{"compound": "NaInSe2", "space_group": "R-3m, #166", "system": "species: Se", "method": "r2SCAN meta-GGA", "mean energy to give off all its Se as a solid [eV per Se atom]": 1.77, "mass that it can give off as Se [%]": 53.4}